Calculated properties

Al2Co2Ti, (100)-oriented slab, roughly 11 angstroms thick by HSE06 => net spin moment 0.53 μB per atom
InScY2O (space group P4/mmm), neutral Y antisite on the In site (Y_In), simulation box of 30 atoms by LDA => near-Fermi-level density of states (DOS, window half-width ≈ 0.4 eV) 0.800 states/eV per atom
Sr4Ba5(100) (space group I4/mmm), t_film = 21.5 Å by r2SCAN => near-Fermi-level density of states (DOS, window half-width ≈ 0.2 eV) 1.418 states/eV per atom
In4TeSe2S (space group Pm), substitutional Pb on the In site (Pb_In) (site 4 of 8), 1 out of 16 by optPBE-vdW => substitutional energy 1.02 eV
VZrB4 (space group P6/mmm) by revTPSS => near-Fermi-level density of states (DOS, window half-width ≈ 0.4 eV) 0.338 states/eV per atom
MnSrF6(11-20) (space group R-3m), t_film = 7.1 Å by r2SCAN => electron affinity 5.76 eV
SnIn2AgAu2 (space group P-4m2) by optB88-vdW (remark: doubtful) => near-Fermi-level density of states (DOS, window half-width ≈ 0.4 eV) 0.394 states/eV per atom
SrMg2Y (space group P4/mmm) by HSE06 => calculated energy band gap 0.00 eV
IrRuMnNb(110) (space group F-43m), t_film = 6.5 Å by HSE06 => near-Fermi-level density of states (DOS, window half-width ≈ 0.2 eV) 0.393 states/eV per atom, spin polarisation in the vicinity of the Fermi level 30.10 %, max. atomic spin moment ms 4.375 μB
TiScMgS4 (space group Imma), substitutional Hf on the Ti site (Hf_Ti), 1 out of 4 by r2SCAN => near-Fermi-level density of states (DOS, window half-width ≈ 0.4 eV) 0.244 states/eV per atom, spin polarisation in the vicinity of the Fermi level 68.44 %, M_tot per cell 3.96 μB, max. atomic spin moment ms 1.026 μB
In2Cs2As2O(110) (space group C2/m), t_film = 12.1 Å by MACE-MPA-0 (machine-learned potential) => surface energy per unit area 0.34 J m⁻²
MoW8Nb2(001) (space group C2/m), t_film = 20.5 Å by r2SCAN => surface energy per unit area 3.75 J m⁻²
C11b molybdenum digermanide, substitutional Ag on the Ge site (Ag_Ge), 1 out of 18 by rVV10 => near-Fermi-level density of states (DOS, window half-width ≈ 0.4 eV) 0.384 states/eV per atom
Ag2BaGeSSe3 (space group P1), neutral Se antisite on the S site (Se_S), pure-element reservoirs, 32-atom supercell by HSE06 (remark: doubtful: it includes the strain energy of another functional's geometry) => formation energy E_f 0.12 eV
AuZr2C(001) (space group Cmcm), t_film = 4.7 Å by r2SCAN => work function 3.55 eV
Co2BaSi2(100) (space group I4/mmm), t_film = 7.8 Å by v2-sregTM => work function 2.78 eV